{"formula": "Cs2Na2Bi", "sg": "R-3m", "case": "(01-18) surface", "xc": "r2SCAN+rVV10", "surface energy [J/m²]": 0.2}
{"formula": "Mn₁₁Si₈", "sg": "Pnma", "xc": "r2SCAN", "site magnetic moment (max.) [Bohr magnetons]": 3.31, "Js [T]": 1.41, "unsigned degree of spin polarisation at EF [%]": 27, "magnetic energy difference ΔE = E_other − EFM (lowest-energy other order) [meV per magnetic atom]": 19}
{"formula": "SrZn₂As₂", "sg": "Pnma", "case": "(102) face", "xc": "r2SCAN", "surface energy [J/m²]": 0.7}
{"formula": "La32Ni24Rh8H", "sg": "Fmm2", "case": "no spin", "xc": "r2SCAN", "volume per atom [Å3/atom]": 23}
{"formula": "WO3", "sg": "P21/c", "xc": "r2SCAN", "heat of formation [eV per atom]": -2.3, "measured": "WO3 (monoclinic, P21/c): formation enthalpy = -842.7 kJ/mol, or -2.184 eV/atom (298 K)"}
{"formula": "Ti(CO3)2", "sg": "Pa-3", "xc": "r2SCAN+rVV10", "theoretical band gap [eV]": 2.6}
{"formula": "CdZn4Te5", "sg": "P3m1", "xc": "HSE06", "theoretical smallest valence-to-conduction band separation at the same k-point [eV]": 1.86}
{"formula": "Ca₂SnO₄", "sg": "Pbam", "xc": "HISS", "HISS-predicted energy gap [eV]": 5.32, "theoretical HISS minimum direct gap minus fundamental gap [eV]": 0.17, "measured": "band gap = 5.05 eV"}